| formula | symmetry | case | functional | isotropic hyperfine interaction with the oxygen-17 nucleus [MHz] | A<sub>dip</sub>(¹⁷O) (A∥ = A<sub>iso</sub> + 2A_dip) [MHz] | electric quadrupole interaction constant eQV_zz/h of O-17 [MHz] | spin-up minus spin-down electron count in the atom's Voronoi cell [electrons] |
|---|---|---|---|---|---|---|---|
| quartz (SiO<sub>2</sub>) | #154 | phosphorus–vacancy defect pair (P<sub>Si</sub>–V<sub>O</sub>), charge 0, spin 1/2, about C1 symmetry, nucleus: O with 2 Si at 1.61 to 1.64 Å, 1.64 Å from the atom with the most spin, the lower in isotropic coupling's size of 2 such | DD-PBE0 on HSE06 geometries | -38.6 | -2.70 | -5.66 | 0.018 |